Computed values

r2SCAN+rVV10 gives tetragonal (P42/nmc) HfO2 with N on 3.12% of the anion sites and F on 3.12% of the anion sites (variable-cell relaxation to zero stress, Hf32O60N2F2 supercell) (remark: not checked against measurements; the tetragonal cell is distorted, and is tetragonal only on average) a mean optical permittivity of 4.75. GGA-PBEsol gives tetragonal (P42/nmc) HfO2 with Gd on 3.12% of the cation sites and F on 1.56% of the anion sites (stress-free, one quasi-random Hf31GdO63F cell) (remark: not checked against measurements; the cell is held, and may deform if free) a mean optical permittivity of 5.12. r²SCAN gives silicon-doped tetragonal-phase ZrO2 (P42/nmc), doping level 6.25% of cation sites (in-plane lattice fixed to the polar phase's (111) plane at -2% biaxial strain, most stable orientation of this phase, one Zr30Si2O64 special quasirandom structure) (remark: not checked against measurements; the tetragonal cell is distorted, and is tetragonal only on average) a mean optical permittivity of 4.93. r2SCAN+rVV10 gives silicon-doped tetragonal-phase Hf0.5Zr0.5O2 (P42/nmc), doping level 3.12% of cation sites (fully relaxed, single Zr16Hf15SiO64 SQS) (remark: not checked against measurements) a mean optical permittivity of 4.89. r2SCAN+rVV10 gives tetragonal HfO2 in P42/nmc with V at 12.5% of the cation sites and cation vacancies at 3.12% of the cation sites for charge neutrality (fully relaxed, single Hf27V4O64 SQS) (remark: not checked against measurements; the tetragonal cell is distorted, and is tetragonal only on average) a mean optical permittivity of 4.96. GGA-PBEsol gives monoclinic (P21/c) Hf0.5Zr0.5O2 with Er on 18.8% of the cation sites and compensating vacancies on 4.69% of the O sites (stress-free, one quasi-random Hf13Zr13Er6O61 cell) (remark: not checked against measurements) a mean optical permittivity of 4.88. HSE gives gadolinium-doped HfO2, monoclinic P21/c polymorph, 6.25% cation-site substitution, 1.56% of O sites vacant as compensation (fully relaxed, single Hf30Gd2O63 SQS) (remark: not checked against measurements) a mean optical permittivity of 4.21. r²SCAN gives polar o-HfO2 with 3.12% of the cations replaced by C (fully relaxed, single Hf31CO64 SQS) (remark: not checked against measurements) a mean optical permittivity of 4.63. DFT-LDA predicts that tetragonal (P42/nmc) HfO2 (clamped to the polar phase's (101) plane at +2% biaxial strain, in its own lowest orientation) (remark: not checked against measurements; the tetragonal cell is distorted, and is tetragonal only on average) has a mean optical permittivity of 5.15. r2SCAN+rVV10 predicts that the tetragonal P42/nmc phase of ZrO2 with Ge on 6.25% of the cation sublattice and charge-uncompensated vacancies on 1.56% of the O sublattice (fully relaxed, single Zr30Ge2O63 SQS) (remark: not checked against measurements) has a mean optical permittivity of 5.12. r²SCAN gives ZrO2:(Zn,Mo) in the polar Pca2₁ phase, on 3.12% and 3.12% of cation sites respectively (fully relaxed, single Zr30ZnMoO64 SQS) (remark: not checked against measurements) a mean optical permittivity of 5.14. r2SCAN+rVV10 gives charge-compensated Y-doped tetragonal ZrO2 (P42/nmc) with Y on 12.5% of cation sites and vacancies on 3.12% of O sites (in-plane lattice fixed to the polar phase's (111) plane at +2% biaxial strain, most stable orientation of this phase, one Zr28Y4O62 special quasirandom structure) (remark: not checked against measurements; the tetragonal cell is distorted, and is tetragonal only on average) a mean optical permittivity of 4.90. DFT-LDA gives Hf0.5Zr0.5O2 in the tetragonal P42/nmc phase with 6.25% scandium and 3.12% tungsten substitution on the cation sublattice (fully relaxed, single Zr15Hf14Sc2WO64 SQS) (remark: not checked against measurements) a mean optical permittivity of 5.46. r²SCAN predicts that charge-compensated Sc-doped tetragonal ZrO2 (P42/nmc) with Sc on 6.25% of cation sites and vacancies on 1.56% of O sites (in-plane lattice fixed to the polar phase's (001) plane at -1% biaxial strain, most stable orientation of this phase, one Zr30Sc2O63 special quasirandom structure) (remark: not checked against measurements) has a mean optical permittivity of 5.03. GGA-PBEsol gives Ce-doped monoclinic Hf0.5Zr0.5O2 (P21/c) with 6.25% of cation sites substituted (fully relaxed, single Hf15Zr15Ce2O64 SQS) (remark: not checked against measurements) a mean optical permittivity of 5.27. r2SCAN+rVV10 gives tetragonal (P42/nmc) ZrO2 with Ge on 6.25% of the cation sites (clamped to the polar phase's (111) plane at +3% biaxial strain, in its own lowest orientation, one quasi-random Zr30Ge2O64 cell) (remark: not checked against measurements; the tetragonal cell is distorted, and is tetragonal only on average) a mean optical permittivity of 4.96. HSE gives P42/nmc ZrO2 containing 6.25 cation% Y, 3.12 cation% Ce and compensating vacancies on 1.56% of O sites (fully relaxed, single Zr29Y2CeO63 SQS) (remark: not checked against measurements) a mean optical permittivity of 4.70. DFT-LDA gives silicon-doped tetragonal-phase HfO2 (P42/nmc), doping level 6.25% of cation sites (fully relaxed, single Hf30Si2O64 SQS) (remark: not checked against measurements; the tetragonal cell is distorted, and is tetragonal only on average; the cell is held, and may deform if free) a mean optical permittivity of 5.07. GGA-PBEsol gives tetragonal (P42/nmc) Hf0.5Zr0.5O2 with Ba on 3.12% of the cation sites and compensating vacancies on 1.56% of the O sites (clamped to the polar phase's (111) plane at -1% biaxial strain, in its own lowest orientation, one quasi-random Zr16Hf15BaO63 cell) (remark: not checked against measurements; the tetragonal cell is distorted, and is tetragonal only on average) a mean optical permittivity of 5.33. GGA-PBEsol predicts that P42/nmc Hf0.5Zr0.5O2 containing 6.25 cation% La, 3.12 cation% Ge and compensating vacancies on 1.56% of O sites (fully relaxed, single Zr15Hf14La2GeO63 SQS) (remark: not checked against measurements) has a mean optical permittivity of 5.30. r²SCAN predicts that the tetragonal polymorph of ZrO2 (P42/nmc) (in-plane cell vectors of the polar phase's (011) plane scaled by +2% biaxial strain, own orientation of lowest energy) (remark: not checked against measurements) has a mean optical permittivity of 4.99. GGA-PBEsol gives charge-compensated Ba-doped tetragonal Hf0.5Zr0.5O2 (P42/nmc) with Ba on 6.25% of cation sites and vacancies on 3.12% of O sites (fully relaxed, single Hf15Zr15Ba2O62 SQS) (remark: not checked against measurements; the tetragonal cell is distorted, and is tetragonal only on average) a mean optical permittivity of 5.25. GGA-PBEsol gives charge-compensated La-doped tetragonal ZrO2 (P42/nmc) with La on 6.25% of cation sites and vacancies on 1.56% of O sites (in-plane lattice fixed to the polar phase's (001) plane at -1% biaxial strain, most stable orientation of this phase, one Zr30La2O63 special quasirandom structure) (remark: not checked against measurements) a mean optical permittivity of 5.51. r2SCAN+rVV10 gives tetragonal (P42/nmc) ZrO2 with Mg on 3.12% of the cation sites and Mo on 3.12% of the cation sites (stress-free, one quasi-random Zr30MgMoO64 cell) (remark: not checked against measurements) a mean optical permittivity of 5.11. HSE predicts that Si-doped monoclinic HfO2 (P21/c) with 18.8% of cation sites substituted (fully relaxed, single Hf26Si6O64 SQS) (remark: not checked against measurements; the monoclinic phase is strongly distorted) has a mean optical permittivity of 4.11. r²SCAN gives tetragonal (P42/nmc) ZrO2 with Ti on 12.5% of the cation sites (clamped to the polar phase's (111) plane at 0% biaxial strain, in its own lowest orientation, one quasi-random Zr28Ti4O64 cell) (remark: not checked against measurements; the tetragonal cell is distorted, and is tetragonal only on average) a mean optical permittivity of 5.17. GGA-PBEsol gives polar orthorhombic (Pca21) HfO2 with Y on 3.12% of the cation sites and Ta on 3.12% of the cation sites (stress-free, one quasi-random Hf30YTaO64 cell) (remark: not checked against measurements) a mean optical permittivity of 5.15. r2SCAN+rVV10 predicts that charge-compensated Cd-doped tetragonal HfO2 (P42/nmc) with Cd on 6.25% of cation sites and vacancies on 3.12% of O sites (fully relaxed, single Hf30Cd2O62 SQS) (remark: not checked against measurements; the tetragonal cell is distorted, and is tetragonal only on average) has a mean optical permittivity of 4.70. r2SCAN+rVV10 gives P42/nmc ZrO2 containing 3.12 cation% Al, 3.12 cation% Ga and compensating vacancies on 1.56% of O sites (fully relaxed, single Zr30AlGaO63 SQS) (remark: not checked against measurements) a mean optical permittivity of 5.00. r2SCAN+rVV10 gives charge-compensated Yb-doped tetragonal HfO2 (P42/nmc) with Yb on 12.5% of cation sites and vacancies on 3.12% of O sites (fully relaxed, single Hf28Yb4O62 SQS) (remark: not checked against measurements; the tetragonal cell is distorted, and is tetragonal only on average; the cell is held, and may deform if free; the atoms moved further after the cell was relaxed, which leaves some stress; nearer to cubic than to tetragonal) a mean optical permittivity of 4.64. GGA-PBEsol gives zinc-doped HfO2, monoclinic P21/c polymorph, 9.38% cation-site substitution, 4.69% of O sites vacant as compensation (fully relaxed, single Hf29Zn3O61 SQS) (remark: not checked against measurements) a mean optical permittivity of 4.83. r2SCAN+rVV10 predicts that polar orthorhombic (Pca21) HfO2 with 50% Zr on the cation sites, the dopants filling adjacent cation planes in turn, normal to the a axis (variable-cell relaxation to zero stress, Hf16Zr16O64 supercell) (remark: not checked against measurements) has a mean optical permittivity of 4.90.